Simulation summary

Formula; Case; Theory; Remark; Centroid of the Re d resonance in the conduction band with respect to the VBM [eV]; Bottom of the Re d level in the conduction band, measured from the valence band maximum [eV]; Upper limit of the conduction-band Re d level above the valence band maximum (VBM) [eV]; Occupancy of the Re d level in the conduction band [%]; Re contribution to the Re d-derived level in the conduction band [%]
2H-MoS2:Re (P63/mmc, [Re] = 7.7×10²⁰ cm⁻³, 4.17% of Mo sites); bulk layered crystal, periodic array of neutral dopants, at the undoped r2SCAN+rVV10 lattice, no spin-orbit coupling; HSE06 on r²SCAN+rVV10 geometries; not checked against measurements; 1.77; 1.71; 1.83; 0.0; 27